Simulation summary

At the r2SCAN+SOC level, the (110) surface of HfTi3Cu2 (P4mm) (4.2 Å film) shows a theoretical band gap of 0.0 eV.
According to r2SCAN meta-GGA, In2Ga3Sb5 (I-4m2) has a lattice constant a of 4.455 Å and a lattice constant c of 31.56 Å.
According to HISS, NdY3S6 (P21/m) has a largest spin moment on one atom of 2.990 μB.
At the HSE06 hybrid DFT level, ScCr₂Te₄(001) (#12) (18.4 Å thick layer) shows a magnetic moment of 1.0 μB per atom.
At the r2SCAN+D3(BJ)-ATM level, SrScPd₂Al(100) (#119) (4.3 Å thick layer) shows a density of states within about 0.2 eV of the Fermi level of 0.840 states/eV per atom.
At the r2SCAN+rVV10 level, Ag₂GaBS₄(100) (#82) (5.5 Å thick layer) shows a surface energy of 0.7 J/m².
According to r2SCAN meta-GGA, La2Pd4ZnHg3 (C222) has a theoretical band gap of 0.0 eV.
At the r2SCAN-L level, a neutral Au-on-Pd antisite in PdAu2Ag5 (Pbam) (32-atom cell) shows a density of states within about 0.4 eV of the Fermi level of 0.291 states/eV per atom.
According to SevenNet-l3i5 (machine-learned potential), Cs2Ga2As2O (C2/m) has a bulk modulus of 19 GPa.
According to DFT (PBEsol), Pd₂Ni (#139) has a magnetic moment of 0.5 μB per atom.
At the HSE06 hybrid DFT level, CoPt₃(111) (#221) (11.1 Å thick layer) (remark: doubtful: it includes the strain energy of another functional's geometry) shows a surface energy of 1.7 J/m².
According to DFT (PBEsol), Nb₂MoAl (#40) has a formation energy of -0.2 eV per atom.
At the DFT (PBEsol) level, the Co_Pd defect in NbPdSi (#62) (sublattice concentration 1/8) shows a density of states within about 0.4 eV of the Fermi level of 0.578 states/eV per atom.
At the DFT-LDA level, a film with its surfaces parallel to the (100) planes of BaAu₂InSn (ca. 9 Å thick, outermost gold exchanged for platinum) (remark: doubtful) shows a density of states within about 0.2 eV of the Fermi level of 0.661 states/eV per atom.
At the PBEsol+SOC level, Ru₂CoNi₃(112̄0) (#156) (3.9 Å thick layer) shows a surface energy of 2.9 J/m².
According to HSE06 hybrid DFT, ScPdZn₄ (#216) has a density of states within about 0.4 eV of the Fermi level of 0.517 states/eV per atom.